formula	case	theory	remark	quadrupole coupling C_Q of ¹⁷O [MHz]
amorphous phase of InGaZnO4 (270 K/ps quench)	O atom (bonded to 1 In, 1 Ga and 1 Zn at 1.81 to 2.10 Å), pristine structure from quench run 4	r2SCAN with semicore states	such values missed their lab check; a learned potential made the glass	3.30